First-principles data

A two-dimensional (2D) nanosheet of ordered In₀.₅Ga₀.₅Se was studied in HSE06@PBE, where its E_vac − E_VBM equals 6.24 eV.

A two-dimensional (2D) nanosheet of Sn₂TiSSe₅ [Cm, #8] (2 layers) was studied in DFT-LDA (remark: doubtful), where its workfunction equals 5.80 eV.

ordered GaP₀.₂Sb₀.₈ [R3m, #160] was studied in DFT (PBE), where its lattice constant a equals 4.303 Å and its lattice parameter c equals 52.66 Å.

Within PBE+D3, Ag₂O₃ [Fdd2, #43] (remark: doubtful: it includes the strain energy of another functional's geometry) is found to have an E_form of 0.06 eV atom⁻¹. Experimentally, it has a formation enthalpy of 33.9 kJ/mol (298 K).

Within r2SCAN+D4, a sheet of AlCl3 [C2/m] (3 layers) is found to have a calculated E_g (direct) of 6.051 eV.

A two-dimensional (2D) nanosheet of ordered SnSe₀.₅S₁.₅ was studied in DFT-LDA, where its E_vac − E_VBM equals 6.56 eV.

Al substituting for Be in NaBeSb [P63/mmc] (under -1.6% of biaxial strain in the (0001) plane, 1 in 8) was studied in AM05 (remark: doubtful), where its net μ_spin per cell equals 0.332 μ_B and its largest atomic spin magnetic moment equals 0.019 μ_B.

Within optB88-vdW, the (111) surface of L12 LaPd3 [Pm-3m] (7.2 Å film) is found to have a surface energy γ of 1.33 J m-2.

The (11-20) surface of NiPt [P-6m2] (8.0 Å film) was studied in AM05, where its workfunction equals 4.74 eV.

A neutral Li interstitial in HfGeO4 [Cmmm] (24-atom cell, from the pure elements) was studied in DFT-LDA (remark: doubtful: it includes the strain energy of another functional's geometry), where its energy of formation equals -1.15 eV.

Within DFT (r2SCAN), a substitutional Cd impurity at the Al site (CdAl) (site 3 of 7) in Al₇GaAs₄Sb₄ [Cm, #8] (14.3% Cd) is found to have a lattice constant a of 29.05 Å, a lattice parameter b of 4.131 Å, a lattice parameter c of 7.288 Å, a doped-site bond distance d_avg, averaged over the 4 nearest neighbours of 2.721 Å and a per-atom volume change ΔV/V_0 of 1.675 %.

the (100) ordered Sn₀.₅Si₀.₅O₂ surface [P4̄2₁m, #113] (8.9 Å film) was studied in DFT (PBE), where its E_vac − E_VBM equals 7.37 eV.

the (101̄0) Mo₂N surface [P6₃/mmc, #194] (5.0 Å film) was studied in DFT (PBE), where its electronic density of states near the Fermi level (within about 0.2 eV) equals 0.649 states/eV per atom.

Within DFT (PBE), VNbO₅ [Pmn2₁, #31] is found to have a softest optical mode frequency at q = 0 (negative if unstable) of 40.75 1/cm.

The (100) surface of BaPbSn2O6 [I-42m] (11.7 Å film) was studied in DFT (PBE), where its surface energy γ equals 0.94 J m-2.

Ag3Al4 [R3m] was studied in MACE-MPA-0 (machine-learned potential), where its incompressibility equals 80 GPa.